Simulation summary

fcc Fe (Fm-3m, #225), platinum at a substitutional site (Pt_Fe), 1 in 27 by r²SCAN+rVV10 -> electronic density of states near the Fermi level (within about 0.4 eV) 0.862 states/eV per atom, spin polarization around the Fermi energy -66.61 %, net spin magnetic moment per cell 74.33 Bohr magnetons, highest spin moment of any atom 2.951 Bohr magnetons
A15 Mo3Pt, iridium dopant on a platinum site (Ir_Pt), 12.5% Ir by r2SCAN -> lattice constant a 4.983 Å, ⟨d_NN⟩ (dopant site, 12-fold coordination) 2.777 Å, ΔV_atom/V_atom -0.080 %